Calculated properties

tetragonal P42/nmc Hf0.5Zr0.5O2 with Al substituting 12.5% of the cation sites and charge-compensating vacancies on 3.12% of the O sites, in-plane lattice fixed to the polar phase's (001) plane at +2% biaxial strain, most stable orientation of this phase, one Hf14Zr14Al4O62 special quasirandom structure
functional: HSE06 on r2SCAN+rVV10 geometries
remark: the same calculation in r2SCAN+rVV10 missed its lab check; the tetragonal cell is distorted, and is tetragonal only on average
E − E(monoclinic film): 51.7 meV per formula unit